r2SCAN+D3(BJ)-ATM predicts that a neutral Zn antisite on the Te site (site 5 of 6) in monoclinic Cd4HgZnTe6 (space group Cm) (36-site supercell) has a calculated widest band gap in the vicinity of the Fermi level of 0.692 eV and a calculated E_gap (HOMO-LUMO) of 0.692 eV.